Ru(CH₂CHCHCH₂)(CO)* → Ru(CO)* + CH₂CHCHCH₂* on Ru(0001) was studied in RPBE//rev-vdW-DF2 (remark: this method puts whole depositions too far uphill), where its reaction energy (each species adsorbed separately) equals 0.19 eV. Within rev-vdW-DF2, the reaction MoOCl4* → MoOCl3* + Cl* on Mo(110) precovered with 23.2 B per nm² (1.12 nm² cell) (remark: this method puts whole depositions too far uphill; an adsorbed state may be short-lived) is found to have a reaction energy (each species adsorbed separately) of -2.07 eV.